{"compound": "alpha-V2O5", "system": "two-dimensional crystal, 2-layer-thick film", "method": "PBE+D3(BJ)", "average nearest-neighbor distance ⟨d_NN⟩ [Å]": 1.702, "thickness between the outermost atoms [Å]": 8.748, "mean spacing of neighbouring layers [Å]": 4.490}
{"compound": "In4GaSb5", "space_group": "R3m", "system": "(11-20) surface, 9.1 Å film", "method": "GGA-PBEsol", "average nearest-neighbor distance ⟨d_NN⟩ [Å]": 2.762, "z_max − z_min of the slab's atomic positions [Å]": 7.605, "shortest interatomic distance [Å]": 2.631}
{"compound": "Ca2CuO2Br2", "space_group": "I4/mmm", "system": "two-dimensional crystal, 3-layer-thick film", "method": "PBE+D3(BJ)", "average nearest-neighbor distance ⟨d_NN⟩ [Å]": 2.384, "thickness between the outermost atoms [Å]": 23.06}
{"compound": "BiSbSeTe2", "space_group": "Pm", "system": "two-dimensional crystal, 1 layer thick", "method": "r²SCAN+D3(BJ)", "average nearest-neighbor distance ⟨d_NN⟩ [Å]": 2.916, "thickness between the outermost atoms [Å]": 7.569, "unit-cell parameter a [Å]": 4.238, "b lattice parameter [Å]": 7.331}
{"compound": "MgSc2Al", "system": "film with its surfaces parallel to the (110) planes, thickness ≈ 7 Å, Cd substituted for the outermost Mg", "method": "GGA-PBEsol", "average nearest-neighbor distance ⟨d_NN⟩ [Å]": 2.949, "thickness between the outermost atoms [Å]": 4.921, "distance from a substituted site to the nearest host atom in the film [Å]": 2.964}
{"compound": "Th3Si2(101) surface", "space_group": "P4/mbm", "system": "3.6-Å-thick slab", "method": "r²SCAN", "average nearest-neighbor distance ⟨d_NN⟩ [Å]": 2.775, "z_max − z_min of the slab's atomic positions [Å]": 2.934, "shortest interatomic distance [Å]": 2.503}
{"compound": "RbAuBr3", "space_group": "C2/m", "system": "(010) surface, 7.5 Å film", "method": "GGA-PBE", "average nearest-neighbor distance ⟨d_NN⟩ [Å]": 2.678, "z_max − z_min of the slab's atomic positions [Å]": 6.779, "shortest interatomic distance [Å]": 2.446}
{"compound": "Cd4HgS5(11-20) surface", "space_group": "R3m", "system": "6.2-Å-thick slab", "method": "r²SCAN", "average nearest-neighbor distance ⟨d_NN⟩ [Å]": 2.491, "z_max − z_min of the slab's atomic positions [Å]": 4.533, "shortest interatomic distance [Å]": 2.461}